Formula  Symmetry  Case  Functional  Remark  Surface energy per unit area [J/m²]
ordered Mg$_{0.5}$Hg$_{0.5}$Te  R3m  (11-20) surface, thickness t = 6.9 Å  revTPSS  doubtful: it includes the strain energy of another functional's geometry  0.24